Calculated properties

HSE06 run on tetragonal magnesium germanium phosphide (MgGeP₂) (#122) finished: lattice thermal conductivity in its best direction at 300 K by the Boltzmann equation in HSE06 = 26.38 W/(m K)
HSE06 run on monoclinic Ca₃Ga₂N₄ (#15) finished: lattice thermal conductivity in its best direction at 300 K by the Boltzmann equation in HSE06 = 5.77 W/(m K)
HSE06 run on stannite CuZn₂InS₄ (#121) finished: lattice thermal conductivity in its best direction at 300 K by the Boltzmann equation in HSE06 = 13.53 W/(m K)
HSE06 run on ZnTiN2 (Pna21) finished: lattice thermal conductivity in its best direction at 300 K by the Boltzmann equation in HSE06 = 25.27 W/(m K), rise in the lattice thermal conductivity in HSE06 at 300 K with one isotope of each element = 2.9 %
HSE06 run on brizziite (sodium antimonate), temperature: 300 finished: lattice thermal conductivity in its best direction at 300 K by the Boltzmann equation in HSE06 = 12.25 W/(m K), mean lattice thermal conductivity with one isotope of each element at 300 K by the Boltzmann equation in HSE06 = 9.24 W/(m K), share of the heat-carrying phonons' scattering that is by four-phonon collisions at 300 K by the Boltzmann equation in HSE06 = 8.6 %, free path beyond which half of the heat is carried at 300 K by the Boltzmann equation in HSE06 = 42.2 nm, lattice thermal conductivity along a at 300 K by the Boltzmann equation in HSE06 = 12.25 W/(m K), lattice thermal conductivity along b at 300 K by the Boltzmann equation in HSE06 = 12.25 W/(m K)
HSE06 run on wurtsalt ZnZrN₂, temperature: 300 finished: lattice thermal conductivity in its best direction at 300 K by the Boltzmann equation in HSE06 = 9.42 W/(m K), mean lattice thermal conductivity with one isotope of each element at 300 K by the Boltzmann equation in HSE06 = 9.47 W/(m K), share of the heat-carrying phonons' scattering that is by four-phonon collisions at 300 K by the Boltzmann equation in HSE06 = 9.0 %, free path beyond which half of the heat is carried at 300 K by the Boltzmann equation in HSE06 = 23.0 nm, lattice thermal conductivity along a at 300 K by the Boltzmann equation in HSE06 = 9.42 W/(m K), lattice thermal conductivity along b at 300 K by the Boltzmann equation in HSE06 = 9.42 W/(m K)
HSE06 run on orthorhombic magnesium orthogermanate (Mg₂GeO₄) (#74), temperature: 300 finished: lattice thermal conductivity in its best direction at 300 K by the Boltzmann equation in HSE06 = 20.99 W/(m K), mean lattice thermal conductivity with one isotope of each element at 300 K by the Boltzmann equation in HSE06 = 19.22 W/(m K), share of the heat-carrying phonons' scattering that is by four-phonon collisions at 300 K by the Boltzmann equation in HSE06 = 2.7 %, free path beyond which half of the heat is carried at 300 K by the Boltzmann equation in HSE06 = 121.7 nm, lattice thermal conductivity along a at 300 K by the Boltzmann equation in HSE06 = 20.99 W/(m K), lattice thermal conductivity along b at 300 K by the Boltzmann equation in HSE06 = 17.85 W/(m K)
HSE06 run on tetragonal CuCrTeO₆ (#102), temperature: 300 (remark: without scattering by spins) finished: lattice thermal conductivity in its best direction at 300 K by the Boltzmann equation in HSE06 = 33.84 W/(m K), mean lattice thermal conductivity with one isotope of each element at 300 K by the Boltzmann equation in HSE06 = 30.12 W/(m K), lattice thermal conductivity along a at 300 K by the Boltzmann equation in HSE06 = 26.82 W/(m K), lattice thermal conductivity along b at 300 K by the Boltzmann equation in HSE06 = 26.82 W/(m K), lattice thermal conductivity along c at 300 K by the Boltzmann equation in HSE06 = 33.84 W/(m K)